Simulation summary

ordered PtGe0.5Si0.5 [Pmn21], (010)-plane biaxial strain: +1%, cell clamped out of plane | DFT (PBEsol) | density of electronic states g(E) within roughly 0.2 eV on either side of the Fermi level 0.243 states/eV per atom | strain energy 3.645 meV/atom | average of the two in-plane principal stresses (tension taken as positive) 3.770 GPa